Simulation summary

AgScTe2 [P3m1] / hybrid DFT (HSE06) / magnetic moment per atom 0.00 μ_B/atom
Cs2LiCrCl6 [P-3m1] / r2SCAN+rVV10 / magnetic moment per atom 0.00 μ_B/atom
Lu2MnAu2 [P4/mbm] / DFT (r2SCAN) / magnetic moment per atom 0.00 μ_B/atom
Be3B2N4 [P6_3/mmc] / DFT (r2SCAN) / magnetic moment per atom 0.00 μ_B/atom
UAu4Al4 [I4/mmm] / DFT (r2SCAN) / magnetic moment per atom 0.00 μ_B/atom
GdBiS3 [R3c] / r2SCAN+rVV10 (remark: the magnetic order is undecided) / magnetic moment per atom 0.00 μ_B/atom
TiPd2 [I4/mmm] / DFT (r2SCAN) / magnetic moment per atom 0.00 μ_B/atom
CrICl2 [C2/m] / r2SCAN+U+rVV10 / magnetic moment per atom 0.00 μ_B/atom
K2FeIO6 [R3] / DFT (r2SCAN) / magnetic moment per atom 0.00 μ_B/atom
AgMgF3 [R-3c] / DFT (r2SCAN) / magnetic moment per atom 0.00 μ_B/atom
TlSrI3 [Cmcm] / HSEsol / magnetic moment per atom 0.00 μ_B/atom
LiCoSbO4 [Imma] / r2SCAN+U / magnetic moment per atom 0.00 μ_B/atom
Rb2KTlF6 [Fm-3m] / r2SCAN0 / magnetic moment per atom 0.00 μ_B/atom
CaPdSn [P-62m] / DFT (PBE) / magnetic moment per atom 0.00 μ_B/atom
beta-ZrNBr / DFT (r2SCAN) / magnetic moment per atom 0.00 μ_B/atom
Ta2PdB2 [P4/mbm] / DFT (PBE) / magnetic moment per atom 0.00 μ_B/atom